Computed values

Sr₂Li₁₁N₅ in Cmmm, #65
functional: DD-r²SCANH with spin-orbit coupling
excess of the least direct gap over the band gap by DD-r2SCANH: 0.25 eV

FeAlO2(OH)2 in Pm
functional: r²SCAN+rVV10
volume: 8 Å³/atom

C₁₂N₈S₂ in Cmcm, #63
functional: r²SCAN+D4
calculated band gap: 1.6 eV

NiCoY in Imma, #74
functional: DFT (r2SCAN)
energy of formation: -0.2 eV/atom

Y2CuO4 in Cmce, kelvin: 600
functional: PBEsol+DMFT at 600 K, paramagnetic
lasting local moment by DMFT: 0.8 μB
largest instantaneous local moment along one axis by DMFT: 0.92 μB

ReTaSi in Ima2, #46
functional: DFT (r2SCAN)
density: 14.71 g/cm³
cohesive energy: 7.27 eV/atom
states at Fermi level: 0.265 per eV per atom

TbHf2B6 in P6/mmm
functional: DFT-PBE
energy of formation: -0.8 eV/atom

NaSe in P63/mmc
functional: hybrid DFT (HSE06)
volume: 26 Å³/atom

Li2Mg(CO3)2 in P-1, pair: Li Mg
functional: a learned potential
cost of the cheapest exchange of two atoms by a learned potential: 1.06 eV
height of the lowest other order in a small cell by a learned potential: 75 meV per atom

Cs3SbTe4 in I-43m
functional: r²SCAN+rVV10
volume: 46 Å³/atom

OsLaNaH₆ in F4̄3m, #216
functional: DFT (r2SCAN)
energy of formation: -0.6 eV/atom

Fe₂KF₆ in Imm2, #44
functional: r²SCAN+U
energy of formation: -2.7 eV/atom

Na₂S·5H₂O in Cmcm, #63
functional: r²SCAN+rVV10
energy of formation: -1.1 eV/atom
lab value: formation enthalpy -452.7 kcal/mol for Na2S(H2O)5 (298 K)

CoVTaB₅ in Cmcm, #63
functional: DFT (r2SCAN)
energy of formation: -0.6 eV/atom

Ca₃Ge in Pnma, #62
functional: DFT-PBE
calculated band gap: 0.0 eV

IrWB₆ in P3m1, #156, spin-restricted
functional: DFT (r2SCAN)
volume: 9 Å³/atom

FeZrSi in Pnma, #62, spin-restricted
functional: DFT (r2SCAN)
density: 6.58 g/cm³
cohesive energy: 5.63 eV/atom
states at Fermi level: 0.32 per eV per atom

RbBr₅ in P4bm, #100
functional: r²SCAN+rVV10
calculated least direct gap: 1.43 eV

TaTiB₄ in Immm, #71
functional: DFT (r2SCAN)
density: 8.54 g/cm³
energy above competing phases: 4 meV/atom
cohesive energy: 7.17 eV/atom
states at Fermi level: 0.23 per eV per atom

HfGa₂Te₄ in R3̄m, #166
functional: hybrid DFT (HSE06)
calculated band gap: 0.5 eV

Sr3Cr10O16 in P21/m
functional: r²SCAN+U
remark: the magnetic order is undecided
net moment: 0.0 μB/atom

ZnIr₃VTi in P4/nmm, #129
functional: DFT (r2SCAN)
density: 14.61 g/cm³
energy above competing phases: 41 meV/atom
cohesive energy: 6.06 eV/atom
states at Fermi level: 0.41 per eV per atom

CdHgSe₂ in P4̄m2, #115
functional: HSE06+D3
calculated band gap: 0.7 eV

CsPbO(CO3) in C2
functional: DFT (r2SCAN)
calculated band gap: 2.6 eV